Calculated properties

With transition-state theory on rev-vdW-DF2//r2SCAN+rVV10 (no better than guessing on published processes), we obtain for the initial uptake of tricarbonyl(trimethylenemethane)ruthenium after the inhibitor butanethiol (100 Pa; a full layer wherever it stays) on bare TiN(100) versus amorphous SiO2 with 4.1 OH per nm² (precursor at 10 Pa) (remark: this method missed its lab check on sticking probabilities; first steps on ideal surfaces, not a film's selectivity; one patch of a glass that a learned potential made; the reference surface relaxed to a lower form; the slab has a lower form; this approach missed its lab check on selectivity; uptake on TiN(100) may be too low) a log10(rate on TiN(100) / rate on SiO2) at 150 °C of -58.4.